DFT results

| compound | symmetry | theory | energy of mixing from PtCu5 and CoCu5 in the Cmmm structure [meV/atom] | Poisson's ratio (Hill average) | longitudinal speed of sound in a polycrystal [km/s] | transverse speed of sound in a polycrystal [km/s] | elastic Debye temperature [K] |
|---|---|---|---|---|---|---|---|
| CoPtCu10 | C2/m | DFT-PBEsol | 8.273 | 0.344 | 4.996 | 2.438 | 360.0 |